Computed values

## clean GaN(101̄0) surface, ordered monolayer of the sulfonic acid C8H18O3S (R-SO3H → RSO3* + H*, R = octyl, H* on a surface anion), packing density 3.04 molecules/nm², 1 per supercell
rev-vdW-DF2 results
remark: this kind of calculation missed its lab check; such tilts were far too large
chain tilt angle from the surface normal: 53 deg

## amorphous Hf0.5Zr0.5O2 on amorphous SiO2, Zr atom (bonded to 6 O at 1.92 to 2.25 Å; 2.2 Å from the defect's centre; 4.7 Å into the amorphous Hf0.5Zr0.5O2 from the other interface) at an O vacancy (charge +2; 5.6 Å into the amorphous Hf0.5Zr0.5O2 from the interface) in a stack
HSE06 ΔSCF results
remark: atoms' shifts narrowly missed their lab check; one small model of the interface; includes a wider rearrangement of the stack
Zr 3d core-level shift with respect to the mean binding energy in the interior of a-Hf₀.₅Zr₀.₅O₂ without the defect: 0.25 eV

## Si(001)-(2×1), bare except at the reaction site, reaction SiHCl2* → SiHCl* + Cl* (decomposition of an adsorbed fragment; the group's Cl moves to a surface Si atom that is bonded to its site, and its Si atom bonds to a surface Si atom that is bonded to its site) at neighbouring atoms of two dimers in one row (Si-SiHCl2 and Si-H), slab model with a 2.36 nm² lateral cell
HSE06-D3(BJ)//r2SCAN+rVV10 results
remark: not checked against measurements; the reference surface isn't in its lowest form; the reference surface relaxed to a lower form
reaction energy: 0.05 eV
reaction energy to the product, at the best site found: -0.75 eV

## an extra Co atom in silicon-rich hydrogenated amorphous silicon nitride (SiN:H) with 13% H, mean over cells' lowest sites
HSE06 on r2SCAN geometries results
remark: not checked against measurements; the glass is a bond-switching model; this method may prefer other sites
(+/0) level relative to the valence band maximum: 1.46 eV
acceptor ionization energy (0/-): 1.59 eV